- BaMnSi (Cmcm): r2SCAN+rVV10 largest sphere-integrated spin magnetic moment 3.65 μ_B
- Cs2AgMgF6 (P4/mmm): r2SCAN meta-GGA largest sphere-integrated spin magnetic moment 0.30 μ_B